Simulation summary

[r2SCAN+rVV10] rs-Al₀.₇₅Sc₀.₂₅N with 4.17 cation% Zn and 4.17 cation% Hf, fully relaxed, single Al₃₂Sc₁₂Hf₂Zn₂N₄₈ SQS (remark: not checked against measurements): cell parameter a = 4.208 Å
[DD-RSH-CAM] Al₄Sb₃As (P4̄3m), Au at an interstitial site, ordered phase of the alloy (remark: a lower state may be missing; this method missed its lab check): q_max (stable charge states) = 1 e, lowest stable charge state q = -1 e
[HSE06+D3(BJ)//r2SCAN+rVV10] cluster of 2 Pd atoms on α-cristobalite SiO₂(101) with 4.9 surface F per nm², most favorable adsorption geometry found, cluster unreacted with the surface (remark: the same calculation in r2SCAN+rVV10 missed its lab check): per-atom atomisation energy of the adsorbed cluster into gas-phase atoms, leaving the clean slab = 0.79 eV
[HSE06 on r2SCAN+rVV10 geometries] HfO₂ (polar orthorhombic, No. 29) doped with Y and Mo on 6.25% and 3.12% of the cation sites respectively, zero external stress, single Hf₂₉Y₂MoO₆₄ SQS cell, concerted ferroelectric switching by O migration across the cation layers via Pbcm (remark: not checked against measurements): barrier height for polarization switching = 189.6 meV per formula unit